| Compound | System | Method | Remark | E_CBM - E(0/1+) [eV] | E(0/1+) - E_VBM [eV] |
|---|---|---|---|---|---|
| low-density amorphous InGaZnO4 (4.75 g/cm³) with one O atom replaced by N | at an O site originally bonded to Ga at 1.84 Å, In at 2.04 Å, In at 2.11 Å | r2SCAN meta-GGA | a learned potential made the glass; not checked against measurements, and a related check on crystals missed; a single hole may be bound too weakly; one site in one model; the holes would rather be in the valence band | 1.56 | -0.20 |